| Compound | Case | Functional | Remark | ⟨E⟩ of the Sn p level in the valence band w.r.t. the valence band top [eV] | Bottom of the Sn p level in the valence band (above the valence band edge) [eV] | tin p band top in the valence band above the valence band edge [eV] | Occupation of the Sn p level in the valence band [%] | Share on Sn of the Sn p level in the valence band [%] |
|---|---|---|---|---|---|---|---|---|
| GaAs (F-43m) with Sn on 6.25% of the As sites (1.4×10²¹ cm⁻³) | periodic array of neutral dopants, at the undoped r2SCAN lattice, no spin-orbit coupling | TASK on r2SCAN geometries | not checked against measurements | -0.87 | -1.04 | -0.73 | 100 | 28 |